DFT results

| Compound | Space group | System | Method | Remark | Ta 4f core-level binding energy shift relative to substitutional Ta on the W site in charge state -1 [eV] | Ta 4f initial-state CLS vs. Ta_W (q = -1) [eV] | Final-state screening term in ΔE_B(Ta 4f) relative to Ta_W(q = -1) [eV] |
|---|---|---|---|---|---|---|---|
| 2H-WS2 | P6_3/mmc, hexagonal | H at an interstitial site adjacent to Ta substituting for W, 2H polytype, at the measured lattice, charge 0, atom: Ta with 1 H at 1.91 Å and 6 S at 2.42 to 2.47 Å, part of the defect | r2SCAN ΔSCF | such values missed their lab check, which had only other elements; the frozen core may make Ta's shifts 10 to 20% too large | 0.80 | 0.76 | 0.04 |